| crystal | symmetry | system | theory | remark | result |
|---|---|---|---|---|---|
| Al3Ti | I4/mmm | interstitial C next to a vacancy of Al, vacancy on the 2b Al site, D022 structure | GGA-PBEsol | not checked against measurements | formation energy relative to that of C's most stable site (extreme Al-rich limit, where a native defect costs no energy) 2.22 eV; formation energy relative to that of C's most stable site (extreme Ti-rich limit, where a native defect costs no energy) 1.59 eV; formation energy relative to that of C's most stable site (chemical potentials midway between their two extremes) 1.91 eV |
| OH-terminated amorphous HfO<sub>2</sub> (6.7 OH nm⁻²) | - | N atom (in C9H17N2Zr; bonded to 2 C and Zr, and to Hf of the surface) of the adsorbed product of the step O-H* + ZrCp(NMe2)3 → O-Zr(C5H5)(NMe2)2* + HNMe2, coverage 0.84 per nm² | r²SCAN ΔSCF on r²SCAN+rVV10 geometries | its lab check passed, but had no case like this; one small patch, and a learned potential made the glass; the product may have lower forms | core-level N 1s binding energy (from the vacuum level of the adsorbate-free surface, calibrated to one measured line) 402.29 eV |
| hydroxylated monoclinic ZrO<sub>2</sub>(001) surface (7.5 bridging OH/nm²) | - | O atom (in C2H3O2; bonded to C; accepting 2 H bonds from O) of reacted acetic acid (split into C2H3O2 (on Zr) and H (on O)), coverage 0.93 per nm² | PBEsol ΔSCF on r²SCAN+rVV10 geometries | not checked against measurements; other products may be lower | core-level O 1s binding-energy shift (relative to O bonded to C in gaseous AcOH) -1.63 eV |
| Sn_6 on ML 1T-HfS<sub>2</sub> | - | lowest form found, unreacted with the surface | HSE06+D3(BJ)//r²SCAN+rVV10 | the same calculation in r2SCAN+rVV10 missed its lab check | binding energy per atom against free atoms (positive if bound) 2.84 eV; energy to split into adsorbed clusters of 4 and 2 atoms 1.73 eV |
| 4H-silicon carbide | P6<sub>3</sub>mc | C<sub>i</sub>-Sc<sub>Si</sub> pair, on the quasi-cubic site of Si, net spin 1 μB at charge 0 and 0 μB at charge -1, in a metastable form at charge -1 | DD-r²SCAN | such values missed their lab check | relaxation energy (charge 0, from the geometry of charge -1) 0.58 eV; Huang Rhys factor (charge 0, from the geometry of charge -1) 9.3; effective phonon energy (charge 0, along the 0/-1 configuration coordinate) 58 meV; relaxation energy (charge -1, from the geometry of charge 0) 0.58 eV; Huang Rhys factor (charge -1, from the geometry of charge 0) 8.8; effective phonon energy (charge -1, along the 0/-1 configuration coordinate) 61 meV |
| Zn at the Σ7 (321)[-111] symmetric tilt grain boundary in fcc Ir | - | substituting for Ir, 1.21 solute atoms per nm² | LAK + Landauer transport | the same calculation in r2SCAN missed its lab check on pure metals' clean boundaries; may not be converged | specific resistance added to the clean boundary's 0.001 fΩ m²; specific resistance 0.817 fΩ m²; mean electron reflection probability 61.7 %; Landauer conductance per area 0.7549 ×10¹⁵ S/m² |
| boron nitride | - | PKA on the N sublattice, hexagonal BN structure, bonded to 3 B, 192-atom cell at 0 K, at r2SCAN+rVV10's lattice, kicked about 3° off [11-20], 33° from pointing at a bonded neighbour, on a line that passes 0.1 Å from the N atom 2.5 Å ahead, one trajectory after a recoil of 32.6 eV | r²SCAN molecular dynamics | - | potential energy over the perfect crystal's (at 26.96 fs) 23.99 eV; potential energy over the perfect crystal's (at 39.43 fs) 22.60 eV; potential energy over the perfect crystal's (at 58.53 fs) 20.29 eV; potential energy over the perfect crystal's (at 87.07 fs) 19.05 eV; potential energy over the perfect crystal's (at 130.94 fs) 17.65 eV; potential energy over the perfect crystal's (at 195.63 fs) 15.13 eV |
| aqueous cleavage of the Si-O bond of Si(OH)3-OC(O)CH3 (a cluster model of deposited SiO2) by HF with H3O⁺ | - | 3 further explicit waters, etchant at 1 mol/L, its parts already together, associative path | PBE0-D3(BJ)/SMD//B3LYP-D4 | this method missed its lab check | Gibbs energy of the reactant complex relative to the separated reactants (25 °C) 18.2 kJ/mol; Gibbs energy of the first transition state relative to the separated reactants (Si-F forms and H transfer, 25 °C) 48.4 kJ/mol; Gibbs energy of the intermediate relative to the separated reactants (adduct, 25 °C) 12.7 kJ/mol; Gibbs energy of the product complex relative to the separated reactants (25 °C) -17.2 kJ/mol |
| RuO2 | P42/mnm | interstitial B, most stable site, B next to 4 O, B taken from α-rhombohedral B | RPBE on rescaled r²SCAN geometries | not checked against measurements; run without spin, though r2SCAN would give the crystal moments | solution energy (without zero-point energy) -1.68 eV |
| tungsten semicarbide | P-31m | Au<sub>C</sub> center, the lowest of the inequivalent sites, rich limits set by the pure elements or spontaneous vacancies, ignoring other compounds | r²SCAN | not checked against measurements | solution energy (W-rich, Au from bulk Au) 5.92 eV; solution energy (C-rich, Au from bulk Au) 6.00 eV |
| β-Si3N4 | P63/m | Zn on Si's site, neutral, 2 unpaired electrons | GGA-PBEsol | its small supercell probably lowers the symmetry; the force constants are rough; sensitive to a small gap between the defect's levels | stretching force constant between Zn and N (the 2 nearest N) 10.9 eV/Å²; stretching force constant between Zn and N (the 3rd to 4th nearest N) 8.1 eV/Å² |
| diffusive transport of beryllium in the bulk of rhodium | - | - | RPBE | the same calculation in r2SCAN missed its lab check | energy of the substitutional Be above the most stable state of Be there 0.00 eV; energy of the pair of substitutional Be and a vacancy on Rh sites above the most stable state of Be there 1.69 eV; energy of the Be interstitial or interstitialcy above the most stable state of Be there 1.21 eV |
| an S vacancy with added F near the interface of amorphous HfO2 on monolayer MoS2 | - | 1.5 Å into the monolayer MoS2 from interface 1 | HISS | one site in one model; the same calculation in HSE06 missed its lab check | transition level above valence band of monolayer MoS2 (+1/0) 1.17 eV; transition level above valence band of monolayer MoS2 (0/-1) 2.13 eV |
| corundum (aluminum oxide) | - | Vac<sub>O</sub>-C<sub>O</sub> pair, net spin 1 μB at charge +3 and 0 μB at charge +2 | HSE06 + one-dimensional multiphonon theory | it has rearranged away from the named sites; one charge is never the lowest (negative U); the repulsion is overstated; such values missed their lab check badly, and real capture can be far faster | direct multiphonon capture cross-section at 300 K (hole capture at charge +2) 3.7e-22 cm²; direct multiphonon capture cross-section at 150 K (hole capture at charge +2) 8.5e-24 cm²; direct multiphonon capture cross-section at 450 K (hole capture at charge +2) 2.4e-21 cm²; direct multiphonon capture coefficient at 300 K (hole capture at charge +2) 3e-15 cm³/s; activation energy of the capture cross-section near 300 K (hole capture at charge +2) 0.13 eV |
| α-cristobalite SiO2(101) with 4.9 single silanols per nm² | - | reaction Zn-O-H* + GaMe3 → Zn-O-GaMe2* + CH4 (next cycle's ligand exchange; following O-H* + ZnMe2 → O-ZnMe* + CH4 and then O-ZnMe* + H2O → O-Zn(OH)* + CH4; the grafted Zn is bonded to one O and one OH of the surface), 1.63 nm² cell | r²SCAN+rVV10 | - | length of the new Ga-O bond in the product 1.81 Å |
| Ni(CH<sub>2</sub>CHCH<sub>2</sub>)<sub>2</sub> adsorbed on the CH<sub>3</sub>-precovered Si-terminated NiSi<sub>2</sub>(111) surface (5.2 CH<sub>3</sub>/nm²) | - | 1.15 nm² cell | rev-vdW-DF2 | - | shortest bond from adsorbate Ni to surface Si 2.27 Å; shortest bond from adsorbate C to surface Si 1.91 Å; longest Ni-C bond length within the adsorbate 2.16 Å; longest C-C bond length within the adsorbate 1.50 Å |